First-principles data

formula, system, functional, remark, energy of the final state relative to the neutral passivated site alone and a hole at the valence edge of Si [eV]
"near-interface Si dangling bond (back bonds: 2 Si, 1 O) in a HfO2/SiO2/Si(001) stack", "0.5 Å into the Si from interface 4, the lower (001) face of Si against SiO2, total charge +1, reaction: Si-H → bare Si + H on a nearby anion", r2SCAN, one path at one site in one model; the products have a lower arrangement; the same calculation in HSE06 missed its lab check, 2.31